DFT results

When Y2Rh5ZnB2 in P4/mbm is calculated with r2SCAN, the mean Bader effective charge QB of Y is 1.69 e, the mean Bader effective charge QB of Rh is -0.65 e, the mean Bader effective charge QB of Zn is 0.23 e and the mean Bader effective charge QB of B is -0.18 e. When Y2Ag2Ga3 in #63 is calculated with r2SCAN, the mean Bader effective charge QB of Y is 1.68 e, the mean Bader effective charge QB of Ag is -0.66 e and the mean Bader effective charge QB of Ga is -0.68 e. When Mg2Rh5GeB2 in P4/mbm is calculated with r2SCAN, the mean Bader effective charge QB of Mg is 1.64 e, the mean Bader effective charge QB of Rh is -0.69 e, the mean Bader effective charge QB of Ge is 0.30 e and the mean Bader effective charge QB of B is -0.05 e. We ran r2SCAN on Mg5PdIn2 in #139 and found that its mean Bader effective charge QB of Mg is 1.38 e, its mean Bader effective charge QB of Pd is -4.50 e and its mean Bader effective charge QB of In is -1.19 e. When MgGa14Sn in #38 is calculated with r2SCAN, the mean Bader effective charge QB of Mg is 1.52 e, the mean Bader effective charge QB of Ga is -0.10 e and the mean Bader effective charge QB of Sn is -0.13 e. We ran r2SCAN on MgBe2Se3 in #9 and found that its mean Bader effective charge QB of Mg is 1.64 e, its mean Bader effective charge QB of Be is 1.64 e and its mean Bader effective charge QB of Se is -1.64 e. When ZrPd7Au4 in #2 is calculated with r2SCAN, the mean Bader effective charge QB of Zr is 1.87 e, the mean Bader effective charge QB of Pd is -0.16 e and the mean Bader effective charge QB of Au is -0.19 e. We ran r2SCAN on Mn2GeC in #194 and found that its mean Bader effective charge QB of Mn is 0.90 e, its mean Bader effective charge QB of Ge is -0.43 e and its mean Bader effective charge QB of C is -1.36 e. We ran r²SCAN+rVV10 on AgOs2O2Br6 in #8 and found that its mean Bader effective charge QB of Ag is 0.53 e, its mean Bader effective charge QB of Os is 1.58 e, its mean Bader effective charge QB of O is -0.90 e and its mean Bader effective charge QB of Br is -0.31 e. When TlCrTeO6 in #163 is calculated with r2SCAN, the mean Bader effective charge QB of Tl is 1.76 e, the mean Bader effective charge QB of Cr is 1.89 e, the mean Bader effective charge QB of Te is 3.41 e and the mean Bader effective charge QB of O is -1.18 e. We ran r2SCAN on TiRh2 in #62 and found that its mean Bader effective charge QB of Ti is 1.53 e and its mean Bader effective charge QB of Rh is -0.77 e. We ran r2SCAN on Hf2Ta5Co6 in #166 and found that its mean Bader effective charge QB of Hf is 1.16 e, its mean Bader effective charge QB of Ta is 0.51 e and its mean Bader effective charge QB of Co is -0.82 e.